Computed values

an O vacancy with added N near the interface of nitrided SiO2 on the polar faces of 4H-SiC, 0.9 Å into the amorphous SiO2 from interface 1, the Si face, (0001), of 4H-SiC against nitrided SiO2 / HISS (remark: one site in one model; its rebonding leaves an atom further out short of a bond; not checked against measurements) / detachment energy of nitrogen as a free atom, with the charge state staying at +1: 4.96 eV / E$_{bind}$ relative to an isolated N atom (Fermi energy at the 4H-SiC VBM, positive for exothermic binding): 4.16 eV
(V_O + N) near the interface of monolayer MoS$_{2}$ with an overlying amorphous HfO$_{2}$ film, 1.1 Å into the a-HfO$_{2}$ from interface 1 / r2SCAN+rVV10 (remark: one site in one model; the defect moves or rebonds away from this site; a lower structure may be missing; not checked against measurements) / detachment energy of nitrogen as a free atom, with the charge state staying at +2: 1.88 eV / binding energy relative to a free N atom, positive if bound, Fermi level at the valence-band top of 1L MoS$_{2}$: 2.05 eV / E$_{b}$ relative to an isolated N atom (positive if bound), E$_{F}$ at midgap of monolayer MoS$_{2}$: 2.59 eV / E$_{b}$ relative to an isolated N atom (positive if bound), E$_{F}$ at the conduction-band minimum of monolayer MoS$_{2}$: 3.57 eV